amorphous In-Zn-O with In:Zn = 2:1, In atom (bonded to 6 O at 2.13 to 2.38 Å), quenched structure 5, no defects by r2SCAN with semicore states (remark: such values missed their lab check, which had only other elements; a learned potential made the glass) -> ¹¹⁵In quadrupolar coupling constant C_Q 129 MHz
amorphous In-Ga-O with In:Ga = 2:1, In atom (bonded to 5 O at 2.01 to 2.63 Å), quenched structure 8, no defects by r2SCAN with semicore states (remark: such values missed their lab check, which had only other elements; a learned potential made the glass) -> ¹¹⁵In quadrupolar coupling constant C_Q -366 MHz
amorphous In-Zn-O with In:Zn = 5:1, In atom (bonded to 6 O; 3.92 Å from the defect) at an O vacancy with one H 3.7 Å away (charge -1; as H on metal; the missing O was bonded to 3 In; the metals nearest to the vacant site are In at 1.9 Å, In at 2.0 Å, In at 2.4 Å, In at 2.7 Å and Zn at 4.0 Å) by LAK on r2SCAN geometries (remark: such values missed their lab check, which had only other elements; a learned potential made the glass; the structure isn't a minimum in HSE06; it may ionize in a larger cell; metals trap two of the electrons, and in HSE06 such forms are almost never as stable as charge +1) -> ¹¹⁵In quadrupolar coupling constant C_Q 137 MHz
amorphous-phase In₂O₃, In atom (bonded to 6 O; to 5 O without the defect; 3.51 Å from the defect) at an O vacancy holding one H (charge +1; as H on metal; the missing O was bonded to 3 In; nearest metals In at 2.1 Å, In at 2.2 Å, In at 2.3 Å, In at 3.1 Å and In at 3.2 Å) by HSE06 on r2SCAN geometries (remark: such values missed their lab check, which had only other elements; a learned potential made the glass) -> ¹¹⁵In quadrupolar coupling constant C_Q 300 MHz